H-covered Si(100)-p(2×1) with all dimers doubly occupied (one H per dimer Si), Co atom (in C2HCoO2; bonded to H and 2 C, and to 3 Si of the surface) of the adsorbed product of the step Si-H* + CoCp(CO)2 → Si-Co(CO)2* + CpH, 0.85 nm⁻² coverage
functional: PBEsol ΔSCF on r2SCAN+rVV10 geometries
remark: its lab check passed, but had no case like this; its calibration, in a metal, may not carry over; the product may have lower forms; less sure for a transition metal in a compound
Co 2p3/2 binding energy (referenced to the vacuum level of the adsorbate-free surface, calibrated to one measured line): 784.14 eV

clean Co(0001) surface, surface Co atom (bonded to 9 Co, and to N of the adsorbate; 0.2 Å above the adsorbate-free surface's top heavy atom; one of 2 alike) beside intact adsorbed N2O, 1.19 nm⁻² coverage
functional: PBEsol ΔSCF on r2SCAN+rVV10 geometries
remark: its calibration, in a metal, may not carry over; at best metastable, as a reacted form is lower; about the mean of a spin-split line
BE(Co 2p3/2) relative to the Fermi edge with single-line experimental calibration: 778.23 eV

CoSi$_2$(111) without adsorbates, its outer trilayer consisting of one Co plane between two Si planes, surface Co atom (bonded to 7 Si, and to Cl and Mo of the adsorbate; 0.4 Å below the adsorbate-free surface's top heavy atom) beside reacted MoOCl4 (split into Cl2MoO (on Co and Si), Cl (on Si) and Cl (on Co and Si)), 0.91 nm⁻² coverage
functional: RPBE ΔSCF on r2SCAN+rVV10 geometries
remark: its lab check passed, but had no case like this; its calibration, in a metal, may not carry over; other products may be lower
BE(Co 2p3/2) relative to the Fermi edge with single-line experimental calibration: 778.49 eV